Na2HCl (#127)
functional: PET-OMAD-S (machine-learned potential)
lowest optical phonon at the zone centre (negative if imaginary): -85.70 cm⁻¹

CuZnO2 (P3m1)
functional: SevenNet-0 (machine-learned potential)
lowest optical phonon at the zone centre (negative if imaginary): 47.76 cm⁻¹

TiRuNiAl (#99)
functional: DFT-PBEsol
lowest optical phonon at the zone centre (negative if imaginary): 171.1 cm⁻¹

Ge2Si (#119), (001)-plane biaxial strain: -1%
functional: MACE-MPA-0 (machine-learned potential)
lowest optical phonon at the zone centre (negative if imaginary): 91.58 cm⁻¹

LaScO3 (P3m1)
functional: SevenNet-0 (machine-learned potential)
lowest optical phonon at the zone centre (negative if imaginary): 118.0 cm⁻¹

MnW2Si (#225)
functional: MACE-MPA-0 (machine-learned potential)
remark: not the ground state
lowest optical phonon at the zone centre (negative if imaginary): -110.6 cm⁻¹

lanthanum lutetium oxide (LaLuO3) (#156), +0.75% axial strain in the [11-20] direction
functional: PET-OMat-S (machine-learned potential)
lowest optical phonon at the zone centre (negative if imaginary): 92.56 cm⁻¹

Ge5C3 (P3m1)
functional: GFN1-xTB (tight binding)
lowest optical phonon at the zone centre (negative if imaginary): 46.08 cm⁻¹

bismuth trisulfide (Bi2S3), 2D sheet
functional: DFT (LDA)
lowest optical phonon at the zone centre (negative if imaginary): 43.64 cm⁻¹

ringwoodite (dimagnesium silicate), [001], [110] shear strain component = +5.4%
functional: r2SCAN+D4
lowest optical phonon at the zone centre (negative if imaginary): 205.7 cm⁻¹

BC2N (#17), P = 6 GPa
functional: DFT-PBE
lowest optical phonon at the zone centre (negative if imaginary): 691.7 cm⁻¹
mean electronic relative permittivity: 5.626

SiWO4 (#65), fixed SiGeO4 cell
functional: SevenNet-0 (machine-learned potential)
lowest optical phonon at the zone centre (negative if imaginary): -200.4 cm⁻¹

In2BP2Sb (#107)
functional: PET-OMat-S (machine-learned potential)
lowest optical phonon at the zone centre (negative if imaginary): -137.5 cm⁻¹

Ta2Nb5VN8 (#156)
functional: PET-MAD-S 1.6 (machine-learned potential)
lowest optical phonon at the zone centre (negative if imaginary): 24.72 cm⁻¹

3C-carborundum, -1% axial strain in the [001] direction
functional: PBE+D3(BJ)
lowest optical phonon at the zone centre (negative if imaginary): 797.8 cm⁻¹

ordered GaTe0.5Se0.5, 2D sheet, uniaxial strain of +3% parallel to the shortest primitive vector
functional: DFT-PBE
lowest optical phonon at the zone centre (negative if imaginary): 47.31 cm⁻¹

tantalum mononitride (TaN) (#194)
functional: DFT-PBE
lowest optical phonon at the zone centre (negative if imaginary): 114.4 cm⁻¹

ScAlBN3 (P3m1)
functional: PET-OMat-S (machine-learned potential)
lowest optical phonon at the zone centre (negative if imaginary): -45.95 cm⁻¹

MoSi3C4 (#156)
functional: DFT-PBEsol
lowest optical phonon at the zone centre (negative if imaginary): 74.02 cm⁻¹

NiHg4 (#229), P = 6 GPa
functional: DFT-r2SCAN
lowest optical phonon at the zone centre (negative if imaginary): 29.78 cm⁻¹

ordered Ge0.125Si0.875 (#115), (001)-plane biaxial strain: -1%
functional: DFT-PBE
lowest optical phonon at the zone centre (negative if imaginary): 100.7 cm⁻¹

Cd3S2Se (#119)
functional: DFT-PBE
lowest optical phonon at the zone centre (negative if imaginary): 43.70 cm⁻¹

InScNAs (#156)
functional: DFT (LDA)
lowest optical phonon at the zone centre (negative if imaginary): 85.97 cm⁻¹

Mo2S2SeTe (P3m1), +2% uniaxial strain along [0001], other dimensions held
functional: PBE+D3(BJ)
lowest optical phonon at the zone centre (negative if imaginary): 28.73 cm⁻¹